Calculated properties

gallium(III) nitride, Ga vacancy complexed with the H interstitial (V_Ga–H_i), charge -1, spin 1/2, about C1 symmetry, nucleus: Ga with 4 N at 1.93 to 1.95 Å, 1.93 Å from the atom with the most spin by HSE06 (remark: the isotropic part lacks core polarization) → smallest-magnitude principal value of the ⁶⁹Ga hyperfine tensor -101 MHz, ⁶⁹Ga principal hyperfine coupling constant (second largest in magnitude) -103 MHz, largest-magnitude principal value of the ⁶⁹Ga hyperfine tensor -104 MHz